Simulation summary

MACE-MPA-0 (machine-learned potential) run on Sn6Se5 [C2/m] finished: bulk modulus B_0 = 29 GPa
r²SCAN+rVV10 run on Mn6PtAl [Pm-3] finished: magnetic moment = 2.8 μ_B/atom
DFT-r2SCAN run on SrPbH2O2ClBr [P3m1], +1.6% uniaxial strain along [11-20], other dimensions held finished: hole effective mass (harmonic mean over directions) = 1.844 m₀, E_strained − E_unstrained = 0.736 meV atom⁻¹, tension-positive uniaxial stress = 0.996 GPa
DFT-PBEsol run on MgTaAu6 [P4/mmm] finished: calculated electronic band gap = 0.0 eV